DFT results

reaction MoF5(g) + 13/2 SiH2Cl2(g) → MoSi2(s) + 13/4 SiCl4(g) + 5/4 SiF4(g) + 13/2 H2(g) | CCSD(T) with measured sublimation enthalpies and rev-vdW-DF2's formation energy of the solid | ΔH_rxn(298 K): -9.94 eV
a-InGaZnO (In:Ga:Zn = 1:3:6) with one O atom replaced by Cl, at an O site originally bonded to Ga at 1.82 Å, Zn at 1.87 Å, Zn at 1.94 Å, Fermi level at the conduction band minimum, against ½Cl2 and ½O2 | r2SCAN (remark: a learned potential made the glass; not checked against measurements; one site in one model; the ion has left its site, so it's more like an interstitial near a neutral vacancy) | defect formation energy, q = -1: 2.36 eV
SiHF3 adsorbed on Mo(111) | optB88-vdW//rev-vdW-DF2 (remark: the same calculation in rev-vdW-DF2 missed its lab check on binding energies; some starts fell apart, so it may be short-lived) | G_ads (harmonic), 10 Pa, 200 °C: 0.72 eV | G_ads (harmonic), 10 Pa, 300 °C: 0.94 eV | G_ads (harmonic), 10 Pa, 400 °C: 1.15 eV
reaction AlH(CH3)2* → AlH(CH3)* + CH3* on Al-terminated θ-CuAl2(001) precovered with 15.7 Al per nm², 1.46 nm² cell | r2SCAN+rVV10//rev-vdW-DF2 (remark: this method puts whole depositions too far uphill) | reaction energy with each species adsorbed separately: -0.19 eV
L12 NbRh3, r2SCAN structure | r2SCAN with spin–orbit coupling + Boltzmann transport with a constant mean free path (remark: not checked against measurements) | orbital MR (B ⊥ I, Bλ = 100 T nm, three-axis average): 0.29 % | orbital MR (B ⊥ I, Bλ = 1000 T nm, three-axis average): 20 % | longitudinal orbital MR (three-axis average, field × mean free path = 100 T nm): 0.041 % | longitudinal orbital MR (three-axis average, field × mean free path = 1000 T nm): 1.1 %
first transition state along the H3PO4-mediated Si–O hydrolysis pathway of an aqueous Si(OSiH3)(OH)2-OSiH3 cluster representing SiO2, 3 further explicit waters, etchant at 1 mol/L, associative path; at this point: Si-O forms and H transfer | B3LYP-D4/C-PCM | Si–O_LG distance (LG: leaving group): 1.723 angstrom | imaginary frequency magnitude: 494 cm-1 | length of the forming Si–O bond: 2.038 angstrom | forming bond–leaving group bond angle: 180 deg
the gas-phase reaction RhCp(CO)(CNMe) → RhCp(CO) + CNMe, CNMe: methyl isocyanide | ωB97M-V//PBE0-D3(BJ) (remark: not checked against measurements; a ground state's spin is unsure) | bond dissociation enthalpy (BDE) at 298 K: 213.8 kJ/mol | Gibbs free energy change of the reaction at 298 K and 1 bar: 172 kJ/mol | Gibbs free energy change of the reaction at 500 K and 1 bar: 141 kJ/mol | Gibbs free energy change of the reaction at 700 K and 1 bar: 110 kJ/mol
reaction cymene* → cyclo[C(CH(CH2)(CH3))CHCHC(CH3)CHCH]* + H* on Ru(10-15), cymene: p-cymene | r2SCAN+rVV10//rev-vdW-DF2 (remark: the same calculation in rev-vdW-DF2 missed its lab check) | reaction barrier measured from the adsorbed reactant: 0.48 eV | transition-state energy relative to the gas-phase reactant: -2.93 eV
gaseous Mo(MeCp)⁻, septet, anion of: (methylcyclopentadienyl)molybdenum | r2SCAN-D4//ωB97X-D3(BJ) (remark: the singlet is spin-contaminated, so the true gap may differ much) | electronic energy of the singlet relative to the septet: 0.86 eV
Ni in No. 225, cadmium as a solute on the (111) face, unreconstructed, with the A step (close-packed, with a square microfacet), on the vicinal (557) surface with terraces 12.0 Å wide, one Cd per 7.3 Å of step, relative to Cd in place of a top-layer Ni atom in the terrace's middle | PBEsol (remark: not checked against measurements) | relative energy of the solute on a step-edge Ni lattice site: -0.34 eV | site energy for substitution of a top-layer Ni atom at the foot of the step: 0.39 eV | site energy E_site as an adatom attached to the step edge (bulk reference for the extra host Ni atom): -0.36 eV | site energy as a terrace adatom (extra Ni atom referenced to the bulk): 0.26 eV
amorphous In-Ga mixed oxide with a molar In-to-Ga ratio of 1:5, Ga atom (bonded to 4 O; 2.94 Å from the defect) at interstitial H (charge +1; as a hydroxyl; nearest metals Ga at 2.4 Å, Ga at 2.5 Å, In at 2.5 Å, Ga at 2.8 Å and Ga at 2.9 Å) | r2SCAN (remark: not checked against measurements; a learned potential made the glass; without the cell's charged background, about 0.2 eV higher per unit of positive charge; with the core hole its sign may differ) | initial-state Ga 1s core-level binding energy shift relative to the Ga average in the defect-free film: 0.65 eV | change in the atom's initial-state Ga 1s binding energy on introducing the defect: 0.07 eV
a 5-layer stack of WS2 in AbA CaC BcB CbC BcB stacking, sites lettered from the bottom, anions in capitals | r2SCAN+rVV10 (remark: not checked against measurements) | valence band edge Ev at the zone centre relative to the vacuum above the top surface: -5.295 eV | fraction of the VBM probability density in layer 1 from the bottom: 14 % | fraction of the VBM probability density in layer 2 from the bottom: 40 % | fraction of the VBM probability density in layer 3 from the bottom: 31 % | fraction of the VBM probability density in layer 4 from the bottom: 13 % | fraction of the VBM probability density in layer 5 from the bottom: 2 %
amorphous HfO2 surface at a coverage of 6.7 OH per nm², N atom (bonded to 2 C and Zr; one of 2 alike) of intact adsorbed Zr(NMe2)4, coverage 0.84 per nm² | PBEsol ΔSCF on r2SCAN+rVV10 geometries (remark: not checked against measurements; one small patch, and a learned potential made the glass; at best metastable, as a reacted form is lower; a bond of the surface opens) | N 1s binding energy shift with respect to N bound to 2 C and one Zr in gas-phase TDMAZr: -0.70 eV
2D In2S3 monolayer of the α-In2Se3 structure type, at -1% biaxial strain, in a form that is polar, but stacked as AbBaC, on the polar form's lattice | r2SCAN (remark: not checked against measurements) | total energy minus that of the polar structure: 5.38 meV per 5-atom cell
gaseous SnMe(SiH3), name: methyl(silyl)tin | ωB97X-D3(BJ) | Sn–C distance: 2.180 angstrom | Sn–Si distance: 2.606 angstrom | bond angle ∠(C–Sn–Si): 90 deg
AlAs, Co on the Al site (Co_Al), in its lowest form at each charge | HSE06 (remark: not checked against measurements) | (0/-1) charge transition level above the VBM at -1.5% hydrostatic volume change: 0.264 eV | (0/-1) charge transition level above the VBM at +1.5% hydrostatic volume change: 0.246 eV | charge transition level ε(0/-1) relative to the VBM at -2% biaxial strain in the (001) plane, most favorable defect orientation: 0.271 eV | charge transition level ε(0/-1) relative to the VBM at +2% biaxial strain in the (001) plane, most favorable defect orientation: 0.209 eV | CTL (0/-1) from the valence band edge at -1% strain, [110] uniaxial loading, most favourable orientation: 0.247 eV | CTL (0/-1) from the valence band edge at +1% strain, [110] uniaxial loading, most favourable orientation: 0.242 eV